Computed values

At the mTASK level, AgPd3Hf2 [P4mm, No. 99] shows a calculated band gap of 0.00 eV.

At the MGGAC level, ZrHf2PbO7 [P21/m, No. 11] shows a calculated band gap of 3.61 eV.

At the DFT-LDA level, a nanosheet of GeTe [P3m1, No. 156] (layer count 2) shows a calculated band gap of 0.76 eV. In experiments on bulk GeTe (amorphous), the optical gap is 0.5 eV (300 K, photon energy where absorption coefficient is 100 cm-1, optical absorption).

At the HSE06 hybrid DFT level, the (11-20) SnPbMgS3 surface [P3m1, No. 156] (9.9 Å slab) shows a calculated band gap of 1.15 eV.

At the HSEsol level, the (110) InPdTiZr surface [P4mm, No. 99] (6.4 Å slab) shows a calculated band gap of 0.00 eV.

According to HSE06 hybrid DFT, ordered Al0.125Ga0.875B2 [P6/mmm, No. 191] has a calculated band gap of 0.00 eV.

According to r2SCAN+SOC, the (100) Ga2ZnPdLa surface [I-4m2, No. 119] (6.5 Å slab) has a calculated band gap of 0.00 eV.

According to r2SCAN meta-GGA, a (010) surface slab of GaTi2Ge3 (roughly 11 angstroms thick, using the ordered phase's crystallographic axes, outermost titanium atoms replaced by niobium) has a calculated band gap of 0.00 eV.

At the HSE06 hybrid DFT level, the (010) double perovskite NbAlCa2O6 surface (5.4 Å slab) shows a calculated band gap of 4.67 eV.

At the r2SCAN meta-GGA level, Y2NiN2 [I4/mmm] shows a calculated band gap of 0.00 eV.

According to LC-ωPBE, Cs2PdH2 [I4/mmm] has a calculated band gap of 6.43 eV.

At the r2SCAN+D3(BJ) level, a nanosheet of SnTiSSe3 [Pm, No. 6] (layer count 1) shows a calculated band gap of 0.00 eV.